Simulation summary

Compound; Space group; Method; Remark; Result
Au2HgSiS3Te; Cm; r²SCAN; without LO-TO splitting; maximum zone-center phonon frequency (no LO-TO splitting) 508 cm^-1
RbInO₂; R3̄m; r2SCAN+rVV10; -; electron band mass 0.30 m₀
Sc₄YAl₃N₈; R3m; HSE06; -; enthalpy of formation -1.65 eV/atom
SrSnS2; R-3m; HSE06; -; mean atomic volume 26.4 Å³/atom
HgAu₂ZnGa; P3m1; HSE03; -; calculated energy gap 0.00 eV
Na₃SbS₂Se₂; Fmm2; r²SCAN; -; ε(0) 13.5
GaAlAs₂; Pmm2; PBEsol; -; "G_VRH 41.17 GPa; Hill-averaged Young's modulus 103.5 GPa; Poisson's ratio (Voigt–Reuss–Hill average) 0.257; calculated Vickers hardness (empirical relation) 6.216 GPa; polycrystalline longitudinal elastic wave velocity vl 5.294 km/s"
KAlO₂; P4₁2₁2; HSE06; -; calculated minimum direct energy gap 5.572 eV